Calculated properties

reaction Rh(EtCp)(cod)* → Rh(cyclo[CH2CH2CHCHCH2CHCHCH])(EtCp)* + H* on Rh(211) precovered with 1.1 (EtCp) per nm², 1.78 nm² cell, cod: 1,5-cyclooctadiene / harmonic transition-state theory on optB88-vdW//rev-vdW-DF2 (remark: the same calculation in rev-vdW-DF2 missed its lab check on clean surfaces' barriers; an adsorbate's ring lies on the surface, and has nearly left its metal; may be too fast, as any rise to the separated fragments isn't counted) / decadic logarithm of the forward rate coefficient in s⁻¹ at 200 °C 3.3 / decadic logarithm of the forward rate coefficient in s⁻¹ at 300 °C 4.9 / decadic logarithm of the forward rate coefficient in s⁻¹ at 400 °C 6.1
intermediate of the gas-phase ligand exchange Hf(N(CH3)2)3Cp + AlH3 → HfH(N(CH3)2)3 + AlH2Cp, singlet, with both the old and the new bonds / ωB97X-D3(BJ) / Al-C bond distance (bond that forms during the reaction) 2.15 Å / Mayer bond order (MBO) of the Al–C bond created during the reaction 0.68
β-Ga2O3, aluminum-beryllium pair (AlGa–BeGa), charge 0, spin 1/2, on the Ga site with 4 O at a mean 1.84 Å and the Ga site with 6 O at a mean 2.00 Å, about C1 symmetry, nucleus: Ga with 6 O at 1.92 to 2.08 Å, 2.08 Å from the atom with the most spin, the lower in isotropic coupling's size of 2 such / HSE06 (remark: the isotropic part lacks core polarization) / smallest-magnitude principal value of the ⁶⁹Ga hyperfine tensor -50.7 MHz / ⁶⁹Ga principal hyperfine coupling constant (second largest in magnitude) -51.0 MHz / ⁶⁹Ga principal hyperfine coupling constant (largest in magnitude) -53.6 MHz
Ba4Zr3O10 in the Ruddlesden-Popper structure, (001) film at 0% biaxial strain, space group I4/mmm / r2SCAN+rVV10 (remark: not checked against measurements) / energy of the strained cell relative to the stress-free cell 0.0 meV per formula unit / mean biaxial stress (negative if compressive) 0.0 GPa
Si(100)-(2×1):Cl with one Cl per dimer atom, etch step Cl2(g) → Cl (held as an anion, near the surface but with no covalent bond to it) + Cl (on the site's own Si and its neighbour Ge), with the surface's Si-Ge parted (the first reaction of Cl2 near the Si-Ge back bond of (*Ge)2(*GeCl)SiCl; Ge in place of three of the site's Si neighbours), 1.18 nm² cell / RPBE//r2SCAN+rVV10 (remark: not checked against measurements) / E_ads = E(surface + reactant) − E(surface) − E(reactant) 0.11 eV / ΔE (separated reactants → product) 0.88 eV
isolated slab with 6 metal-atom layers built from bulk P42/nmc HfO2 in the (001) orientation, indexed on a 3.6 × 3.6 × 5.2 Å cell, with 2 HF taken up on each face per 25 Å² cell / LDA on r2SCAN+rVV10 geometries (remark: not checked against measurements; the bare film is only metastable; it may have no barrier to the lower form; only metastable) / binding energy per adsorbed HF relative to the pristine film (negative for favorable binding) -2.087 eV
orthorhombic antipolar polymorph of Hf0.5Zr0.5O2 with Pbca symmetry, clamped to the polar phase's (011) plane at +2% biaxial strain, in its own lowest orientation, one quasi-random Hf16Zr16O64 cell / r2SCAN (remark: not checked against measurements) / ΔE vs. polar Pca21 film 1.7 meV per formula unit
a-SiO2 (4.1 OH/nm²), etch step (*O)SiF3 + HF(g) + MeOH(g) → *OH + CH3OH(g) + SiF4(g) (HF breaking the last Si-O back bond, with MeOH as the proton's relay; once the site has reacted with 2 HF), at the Si that starts bonded to F at 1.56, F at 1.57, F at 1.57 and O at 1.60 Å, whose 1.60 Å bond breaks, 1.45 nm² cell / r2SCAN+rVV10 (remark: one patch of a glass that a learned potential made; one site of one small amorphous model; the saddle covers only a later part of the step; the surface is metastable, as it has a lower form) / zero-point correction to the activation barrier (from the start of the path) -0.07 eV / ΔZPE (separated reactants → TS) 0.12 eV
Ga vacancy with added H near the interface of SiO2 on the polar faces of GaN, 3.3 Å into the GaN from interface 1, the Ga face, (0001), of GaN against SiO2 / r2SCAN (remark: one site in one model; this method missed its lab check) / N-H bond distance, charge state -2 1.031 Å / harmonic N-H bond-stretching frequency, q = -2 3280 1/cm / anharmonic N-H stretch LVM frequency, charge state -2 3104 1/cm / harmonic ν̃(N–D) for defect charge -2 2397 1/cm / N-D stretch frequency including anharmonicity, defect charge -2 2303 1/cm
substitutional N on an O site near the amorphous HfO2/amorphous InGaZn4O7 interface, 0.2 Å into the amorphous InGaZn4O7 from interface 2, at a site bonded to 2 Hf + 1 Zn / HSE06 (remark: one site in one model) / M_tot (spin) for charge state +4 1 Bohr magnetons / shortest bond length of the N atom, to O, charge state +4 1.313 Å / IAO charge of the N atom, charge state +4 0.08 e / highest Hirshfeld atomic spin density, on N, q = +4 0.49 Bohr magnetons
tetragonal polymorph of HfO2 (P42/nmc) with 6.25% of its cation sites taken by Ba and 6.25% by W, stress-free, one quasi-random Hf28Ba2W2O64 cell / r2SCAN+rVV10 (remark: the tetragonal cell is distorted, and is tetragonal only on average) / mass density 10.118 g cm⁻³ / effective frequency of the polar phonons 226 1/cm
adsorbate-free Al(111) surface, ordered monolayer of the carboxylic acid C7HF5O2 (R-COOH → RCOO* + ½ H2, R = pentafluorophenyl), 3.63 molecules per nm², 2 per cell / rev-vdW-DF2 (remark: this kind of calculation missed its lab check) / z_max(molecules) − z_max(uncoated surface), excluding H atoms 8.3 Å
gaseous RuF(OH), name: fluoro(hydroxo)ruthenium / binary-encounter-Bethe (BEB) theory on G0W0 levels//ωB97X-D3(BJ) (remark: not checked against measurements) / total EI cross section (10 eV) 0.0270 Å² / total EI cross section (12 eV) 0.328 Å² / total EI cross section (15 eV) 1.27 Å² / total EI cross section (20 eV) 3.14 Å² / total EI cross section (30 eV) 5.72 Å² / total EI cross section (50 eV) 8.04 Å²
O vacancy in the near-interface region of the SiO2/4H-SiC stack with polar interfaces, model 3, 0.8 Å into the amorphous SiO2 from interface 1, the Si face, (0001), of 4H-SiC against SiO2, at a site bonded to 2 Si, Fermi level at the VBM of 4H-SiC, against O2 molecules / r2SCAN (remark: one site in one model; the carrier is trapped on other atoms nearby; not checked against measurements) / E^f (q = -1) 7.60 eV
Ti(CH3CH(CH3)O)4 adsorbed on Si-terminated C54-TiSi2(111) precovered with 3.3 N(CH3)2 per nm², 1.82 nm² cell / rev-vdW-DF2 (remark: this method missed its lab check on clean surfaces) / E_ads (negative if bound) -0.86 eV
zinc-blende ZnS [F-43m], vanadium dopant on a zinc site / HSE06 (remark: less sure for a partly filled d or f shell; the host's gap may be too narrow; this method missed its lab check) / (+1/0) charge transition level above the VBM 1.79 eV / (+1/0) charge transition level below the CBM 1.59 eV
periclase (MgO), rhodium dopant on a magnesium site (RhMg), in its lowest form at each charge / DD-r2SCAN (remark: not checked against measurements) / (0/-1) charge transition level above the VBM 5.44 eV / dε(0/-1)/dP, referenced to the VBM 33 meV/GPa / rate of change with pressure of EC − ET for the (0/-1) level 32 meV/GPa
a Si dangling bond (backed by three Si) near the interface of SiO2 on Si(001) (model 3), 0.8 Å into the Si from interface 2, total charge 0, reaction: Si• + H2O → Si-OH + H / r2SCAN+rVV10 (remark: one path at one site in one model; the bonds that change differ from those named; the released atom ends up bonded, not free; an end point may not be fully relaxed; the reactants have a lower arrangement; not checked against measurements) / forward activation energy 0.87 eV
wurtzite GaN [P63mc], Li on Ga's site next to Zn on Ga's site, in its lowest form at each charge / HSE06 (remark: the pair may not be bound; not checked against measurements) / defect relaxation volume in charge state -2 at EF = E_VBM 4.3 Å^3 / V_rel (q = -2, EF = CBM) -7.9 Å^3 / rate of change of the formation energy with equibiaxial tensile strain in (001), charge -2, Fermi level at the top of the valence band -47 meV/% / rate of change of the formation energy with uniaxial-stress tensile strain along [100], q = -2, Fermi energy at the valence band edge, lowest value over orientations -26 meV/% / max. dE_f/dε over orientations (uniaxial stress ∥ [100], tensile ε > 0, q = -2, EF = E_VBM) -11 meV/%
Mg on Ga's site near the interface of Si3N4 on the polar faces of GaN, 3.2 Å into the GaN from interface 1, the Ga face, (0001), of GaN against Si3N4 / r2SCAN (remark: one site in one model; shallow levels aren't counted) / q (E_VBM ≤ EF ≤ E_CBM, GaN) -1 e
Mg/Ge co-doped zinc-blende GaN (16.7% Mg and 16.7% Ge, as fractions of cation sites), stress-free, one quasi-random Ga32Mg8Ge8N48 cell / r2SCAN+rVV10 (remark: not checked against measurements) / unit-cell dimension a 4.509 Å
[V(H2PO4)(OH)(H2O)4]⁺(aq), octahedral, triplet, ligand bound by 1 phosphoryl O, protonated at phosphoryl O ×2; ligand, in any protonation state: phosphate / ωB97M-V/SMD//B3LYP-D4 with 12 explicit outer waters / total IAO charge on the outer water molecules 0.44 e
wurtzite AlN [P6_3mc], germanium-vacancy pair (GeAl–VN), charge +1, spin 1/2, about Cs symmetry, nucleus: Al with 3 N at 1.86 to 1.89 Å, 3.11 Å from the atom with the most spin, mean of 2 alike / r2SCAN on HSE06 geometries (remark: the isotropic part lacks core polarization) / ²⁷Al isotropic hyperfine coupling constant 119 MHz / ²⁷Al dipolar hyperfine coupling b (A∥ = a_iso + 2b) 10.3 MHz
amorphous InGaZnO_x (In/Ga/Zn molar ratio 2/1/1), O atom (bonded to 1 In, 1 Ga and 1 Zn; 4.00 Å from the defect) at an O vacancy with one H 2.6 Å away (charge -1; as H on metal; the missing O was bonded to 2 In and 2 Zn; the metals nearest to the vacant site are Zn at 1.6 Å, In at 1.9 Å, In at 2.1 Å, Zn at 2.5 Å and Zn at 3.5 Å) / HSE06 on r2SCAN geometries (remark: such values missed their lab check; a learned potential made the glass; metals trap two of the electrons, and in HSE06 such forms are almost never as stable as charge +1) / ¹⁷O quadrupole coupling C_Q (eQV_zz/h) 4.47 MHz
gaseous MoF3Cl, name: chlorotrifluoromolybdenum / binary-encounter-Bethe (BEB) theory on G0W0 levels//ωB97X-D3(BJ) (remark: not checked against measurements) / total EI cross section (70 eV) 10.8 Å² / total EI cross section (100 eV) 11.1 Å² / total EI cross section (200 eV) 9.63 Å² / total EI cross section (500 eV) 6.09 Å² / total EI cross section (1000 eV) 3.81 Å²
rhombohedral Sn4AuNi2 [R-3m], averaged over orientations, single crystal with fully diffuse surfaces / r2SCAN + a Boltzmann size-effect model (remark: not checked against measurements; its bulk resistivity comes from a calculation that missed its lab check) / thin-film resistivity at 295 K and 5 nm thickness 26.8 μΩ·cm / thin-film resistivity at 295 K and 10 nm thickness 19.4 μΩ·cm / thin-film resistivity at 295 K and 20 nm thickness 15.3 μΩ·cm / thin-film resistivity at 295 K and 50 nm thickness 12.9 μΩ·cm
adsorbate-free Ni(111) surface, ordered monolayer of the alkyne C12H5F17 (R-C≡CH → RCC* + ½ H2, R = 1H,1H,2H,2H-perfluorodecyl), 3.21 molecules per nm², 1 per cell / BEEF-vdW on rev-vdW-DF2 geometries (remark: not checked against measurements; uncertain by about 0.2 μB) / ΔM_spin of the FM slab upon adsorption -1.2 μB per molecule
an extra N atom in amorphous Ti37Al27C36, mean over cells / r2SCAN (remark: not checked against measurements; the glass itself settled at a site, which makes this unsure; a cell of the glass isn't fully settled; the settled glass's own saddles weren't calculated, which makes the barrier unsure; a most stable site has a host atom moved to another place, and a lower one may have been missed; a learned potential made the glass) / zero-point energy correction to the activation energy for diffusion -0.02 eV
amorphous InGaZnO_x (In/Ga/Zn molar ratio 10/1/1), In atom (bonded to 5 O; 3.15 Å from the defect) at interstitial H (charge +1; as a hydroxyl; nearest metals In at 2.4 Å, In at 2.6 Å, In at 2.7 Å, In at 2.8 Å and In at 3.1 Å) / r2SCAN (remark: not checked against measurements; a learned potential made the glass; without the cell's charged background, about 0.2 eV higher per unit of positive charge; with the core hole its sign may differ) / In 1s BE shift (initial state only) vs. mean In BE of the defect-free film 0.46 eV / initial-state In 1s core-level binding energy shift relative to the same atom in the defect-free structure 0.12 eV
Sr4Ti3O10 in the Ruddlesden-Popper structure, (001) film clamped to the lattice of LaNiO3, space group Cmce, the ideal Ruddlesden-Popper cell's axes a ≤ b / PBEsol on r2SCAN+rVV10 geometries (remark: not checked against measurements; the Ruddlesden-Popper cell can't hold tilts that may lower it) / average oxygen Born charge along a -3.18 e / avg. O Born effective charge (BEC, bb component) -3.18 e / Born effective charge along c averaged over all O ions -2.83 e
step in which adsorbed TiCl2 and adsorbed H react to give adsorbed TiCl and adsorbed HCl on Si/Ti-terminated Ti5Si3(0001) / harmonic transition-state theory on RPBE//rev-vdW-DF2 (remark: the program warned about an electronic state; the path's real top is probably higher; probably too high; only an estimate, as no saddle converged) / log10 of the forward rate constant in s⁻¹ at 200 °C, per site at unit coverages -17.5 / log10 of the forward rate constant in s⁻¹ at 300 °C, per site at unit coverages -11.8 / log10 of the forward rate constant in s⁻¹ at 400 °C, per site at unit coverages -7.8 / base-10 logarithm of the per-site reverse rate constant in s⁻¹ at 300 °C and unit coverages 13.1
sapphire (Al2O3), zinc-zinc pair (ZnAl–ZnAl), charge -1, spin 1/2, about C1 symmetry, nucleus: O with 3 Al at 1.82 to 1.93 Å and 1 Zn at 1.92 Å, 3.91 Å from the atom with the most spin / HSE06 (remark: HSE06, which gave the structure, may spread the hole too far) / ¹⁷O A-tensor eigenvalue of smallest magnitude -2.43 MHz / ¹⁷O HFC principal value Aii (second largest in magnitude) -2.50 MHz / largest-magnitude principal value of the ¹⁷O hyperfine tensor -25.8 MHz / core correction A1c to the ¹⁷O Fermi-contact hyperfine coupling 6.31 MHz